Q: What does PBEsol give for Pt5Ag [P4/mmm, tetragonal]?
A: The density of electronic states g(E) within roughly 0.4 eV on either side of the Fermi level is 1.222 states/eV per atom.

Q: What does HSE06 give for a Sc4C2SSe(11-20) slab [P-6m2, hexagonal] (6.9-Å-thick slab)?
A: The electron affinity χ is 2.89 eV.